DFT results

Task: estimate the PBE+D3(BJ) result for ordered InSe0.5S0.5 (space group No. 6) (ordering with Pm symmetry, 56% of pairs unlike).
Answer: energy relative to the Pm ordering with 50% unlike pairs -0.732 meV per atom

Q: What does PBEsol give for InGa2As3 (space group No. 8)?
A: The energy relative to the Pm ordering with 50% unlike pairs is 6.597 meV per atom.

Q: What does LAK give for HfTaN (space group No. 31) (ordering with Pmn21 symmetry, 50% of pairs unlike) (remark: doubtful: it includes the strain energy of another functional's geometry)?
A: The energy relative to the Pm ordering with 50% unlike pairs is -18.63 meV per atom.